Q: What does HSEsol give for Sr₇Sc₁₆TeSe₃₂ [P1̄]?
A: The calculated density is 4.44 g cm⁻³ and the signed distance to the hull of all other phases (positive above) is 49 meV/atom.